Simulation summary

| compound | symmetry | system | functional | remark | result |
|---|---|---|---|---|---|
| tin molybdenum selenide SnMoSe4 | - | bromine substituting for selenium (next to 2 Mo and 1 Sn) in a sheet, 1/24 substitution | r²SCAN | doubtful: the result may have an error that comes from the set-up or the analysis | average distance from the impurity site to the 3 nearest atoms 2.859 angstrom |
| MnSb2S4 | P-1 | N substituting for S (site 2 of 4), 1 in 16 | r2SCAN+rVV10 | not the ground state | average distance from the impurity site to the 3 nearest atoms 2.057 angstrom |
| 1T-stannic selenide | - | silicon substituting for selenium, 1/18 substitution | r2SCAN+rVV10 | - | average distance from the impurity site to the 3 nearest atoms 2.527 angstrom; relative change in volume per atom -2.515 % |
| AlB2-type zirconium boride | P6/mmm | bromine substituting for boron, 1/16 substitution | r²SCAN | - | average distance from the impurity site to the 3 nearest atoms 2.671 angstrom; relative change in volume per atom 9.044 % |
| wolframite-type nickel(II) molybdate | P2/c | silicon substituting for oxygen (next to 2 Mo and 1 Ni), 1/32 substitution | r²SCAN | not the ground state; doubtful: a label or description may not fit the structure that was computed | average distance from the impurity site to the 3 nearest atoms 1.717 angstrom |
| AlB2-type vanadium diboride | P6/mmm | bromine substituting for boron, 1/16 substitution | r²SCAN | - | average distance from the impurity site to the 3 nearest atoms 2.418 angstrom; relative change in volume per atom 14.04 % |
| orthorhombic ruthenium diboride (RuB2) | Pmmn | gallium substituting for boron, 6.25% Ga doping | r²SCAN | doubtful | average distance from the impurity site to the 3 nearest atoms 2.120 angstrom |
| triclinic bismuth orthotantalate (BiTaO4) | P-1 | silicon substituting for oxygen (site 8 of 8), 1/16 substitution | HSE06 | - | average distance from the impurity site to the 3 nearest atoms 2.375 angstrom; relative change in volume per atom 6.201 % |
| beta-SeO2 | Pmc21 | Fe substituting for Se (site 1 of 2), 6.25% Fe | r2SCAN+rVV10 | - | average distance from the impurity site to the 3 nearest atoms 1.863 angstrom; relative change in volume per atom 0.244 % |
| rhombohedral lanthanum iron tin oxide La2FeSnO6 | R-3 | zirconium substituting for lanthanum, 1/6 substitution | r²SCAN | not the ground state | average distance from the impurity site to the 3 nearest atoms 2.008 angstrom; relative change in volume per atom 0.846 % |
| trigonal Ba2Zn2O2SeTe | P3m1 | iodine substituting for selenium, 1/4 substitution | r²SCAN | - | average distance from the impurity site to the 3 nearest atoms 3.444 angstrom; relative change in volume per atom 2.915 % |